## Ta₄CN₃(112̄0) surface in P6̄m2, hexagonal, 4.4-Å-thick slab
DFT-r2SCAN results
DOS near E_F (about ±0.2 eV): 0.927 states/eV per atom

## W₆Ag in R3̄, rhombohedral
DFT-r2SCAN results
DOS near E_F (about ±0.2 eV): 0.525 states/eV per atom

## WMo3Ru4 in P-6m2, (11-20) surface, 5.5 Å film
DFT-r2SCAN results
DOS near E_F (about ±0.2 eV): 1.018 states/eV per atom

## Rh₃Co₇(110) surface in Amm2, orthorhombic, 3.9-Å-thick slab
DFT-r2SCAN results
DOS near E_F (about ±0.2 eV): 0.743 states/eV per atom
spin polarisation of the electronic states near the Fermi level: -47.33 %
highest spin moment of any atom: 2.206 μ_B

## Sc₃Cu in Immm, orthorhombic
DFT-HSE06 results
DOS near E_F (about ±0.2 eV): 0.707 states/eV per atom
Fermi velocity averaged over the Fermi surface: 3.469 10⁵ m/s

## Sr2Pd2Ga in Immm, (100) surface, 8.6 Å film
DFT-PBEsol results
DOS near E_F (about ±0.2 eV): 0.671 states/eV per atom

## NbCo₂Ni(0001) surface in R3̄m, rhombohedral, 6.2-Å-thick slab
PBEsol+SOC results
DOS near E_F (about ±0.2 eV): 1.122 states/eV per atom
highest spin moment of any atom: 0.806 μ_B
highest atom-resolved orbital moment m_L in absolute value: 0.034 μ_B

## Ag6Al in C2/m
vdW-DF2 results
DOS near E_F (about ±0.2 eV): 0.272 states/eV per atom